First-principles data

When Sc4CoCu2Ga [R-3m] (biaxial ε_∥ = +2.4%, (10-10) plane) is calculated with HSE06, the calculated band gap is 0.00 eV. We ran PBEsol on Ga6N4PAs [P3m1] and found that its Voigt–Reuss–Hill shear modulus is 66.15 GPa, its E_VRH is 168.4 GPa, its C11 is 213.3 GPa, its C12 is 72.10 GPa, its C13 is 71.55 GPa and its C33 is 259.9 GPa.